Simulation summary

crystal & symmetry & method & result \\
\hline
filled skutterudite CaOs4Sb12(110) & Im-3 & r²SCAN & E_surf 1.02 J m-2 \\
SrCdBiH (strontium cadmium bismuth hydride) & P4/nmm & r2SCAN+rVV10 & magnetic moment 0.00 μB/atom \\
Sn2P2Se6(011) & P2_1/c & r2SCAN+rVV10 & ionization energy 5.60 eV \\
Ba5Mg4Ag4 intermetallic & I4/m & r²SCAN & theoretical density 4.75 g/cc; ΔE vs. competing phases 34 meV/atom; cohesion energy 2.36 eV per atom; N(EF) 0.78 per eV per atom \\
Si2TeS & P2_1/m & evGW0 & theoretical band gap 0.50 eV \\
SrAl2As2O7 & R32 & HSE06 & average volume per atom 15.5 Å³/atom \\
Pt2MnAl intermetallic & I4/mmm & r²SCAN & largest local moment 4.02 μ_B; saturation magnetization 0.00 T; Fermi-level spin polarization magnitude 0.00 %; energy by which FM order is favored over the best competing order -4 meV per magnetic atom \\
TiMo5 intermetallic & C2/m & r2SCAN+D4 & average volume per atom 15.5 Å³/atom \\